DFT results

According to rev-vdW-DF2, AgAuB₂C₂ (space group P3̄m1) ((0001) plane strained biaxially by -3%, remaining dimensions unchanged) has a mean nearest-neighbour distance of 1.920 Å, a minimum first-shell distance around Au of 2.674 Å and a longest Au bond length in the first coordination shell of 2.674 Å. According to GGA-PBEsol, a freestanding sheet of SnPtSe₄ (both in-plane lattice constants changed by +2%) has a mean nearest-neighbour distance of 2.552 Å, a thickness excluding van der Waals radii of 2.934 Å, a minimum first-shell distance around Pt of 2.515 Å and a longest Pt bond length in the first coordination shell of 2.524 Å. At the GGA-PBEsol level, HfTiGe₂ (space group Pmma) ((001) plane strained biaxially by +3%, remaining dimensions unchanged) shows a mean nearest-neighbour distance of 2.763 Å, a minimum first-shell distance around Hf of 2.763 Å and a longest Hf bond length in the first coordination shell of 3.128 Å. At the GGA-PBEsol level, WHfO4 (space group Cmmm) (on the lattice of WTiO4) shows a mean nearest-neighbour distance of 1.957 Å and a mean bond length between the Hf site and its 6 nearest neighbours of 2.002 Å. At the GGA-PBEsol level, 2H-gold (remark: doubtful) shows a mean nearest-neighbour distance of 2.877 Å and a mean bond length between the Au site and its 12 nearest neighbours of 2.904 Å. At the GGA-PBEsol level, HgZnPI (space group Pmm2) ((001) plane strained biaxially by +2%, remaining dimensions unchanged) shows a mean nearest-neighbour distance of 2.493 Å, a minimum first-shell distance around Zn of 2.349 Å and a longest Zn bond length in the first coordination shell of 2.349 Å. According to GGA-PBEsol, BaPbZrHfO₆ (space group Pmm2) (with the lattice vectors of BaPbZrTiO₆) has a mean nearest-neighbour distance of 2.139 Å and a mean bond length between the Hf site and its 5 nearest neighbours of 2.013 Å. At the GGA-PBEsol level, Pb₄ZnSe₅ (space group I4/mmm) (with the lattice vectors of Pb₄SnSe₅) shows a mean nearest-neighbour distance of 2.772 Å and a mean bond length between the Zn site and its 6 nearest neighbours of 2.860 Å.